Task: estimate the SOGGA result for a neutral silicon vacancy defect (VSi) (site 3 of 3) in La$_{2}$TiIr$_{3}$Si$_{4}$ in P$\bar{4}$m2 (supercell of 30 atoms).
Answer: density of states within about 0.4 eV of the Fermi energy 0.710 states/eV per atom

Task: estimate the DFT (LDA) result for Mo$_{3}$VSe$_{7}$Te in Cm.
Answer: density of states within about 0.4 eV of the Fermi energy 0.438 states/eV per atom